DFT results

formula	case	functional	remark	force pulling the Si(OH) back (at 5.13 fs) [eV/Å]	force pulling the Si(OH) back (at 10.38 fs) [eV/Å]	force pulling the Si(OH) back (at 17.06 fs) [eV/Å]	force pulling the Si(OH) back (at 24.55 fs) [eV/Å]	force pulling the Si(OH) back (at 33.16 fs) [eV/Å]	force pulling the Si(OH) back (at 43.54 fs) [eV/Å]
amorphous SiO2 bearing OH, in a rearranged configuration	recoil ejection of Si(OH) from the surface, 1.45 nm² cell, 0 K, one simulation of a 25.65 eV kick along the outward normal to the whole Si(OH) unit, which is anchored by 3 Si-O bonds and whose Si sits 1.69 Å below the top atom	r²SCAN molecular dynamics	a learned potential made the glass	9.70	11.83	6.98	6.22	3.53	2.31